Simulation summary

orthorhombic B₄HN₅Na₂ (Pnma, No. 62)
functional: hybrid DFT (HSE06)
calculated band gap: 4.03 eV